First-principles data

r2SCAN+rVV10 predicts that Ho5PdSb2 (Pnma) has an elongation of the equilibrium crystal shape of 1.05, a particle flatness (Wulff model) of 1.084, an area fraction of the dominant facet family in the Wulff shape of 19 %, an average surface energy of the equilibrium crystal shape of 1.22 J m⁻², a nanoparticle formation energy (size 5 nm) of -0.734 eV per atom and a Wadell sphericity of the Wulff polyhedron of 0.96.
r²SCAN predicts that IrTiZr (P4/nmm, #129) has a calculated density of 10.59 g/cm^3, a decomposition energy (negative if stable) of 155 meV atom⁻¹, a cohesive energy E_c of 6.51 eV per atom and an electronic DOS g(E_F) of 0.48 per eV per atom.
HSE gives GaMg2SbN4 (Pc, #7) a volume of 12.8 Å^3/atom.
r²SCAN gives a HgTh2(312) slab (I4/mcm, #140) a surface energy of 1.13 J m⁻².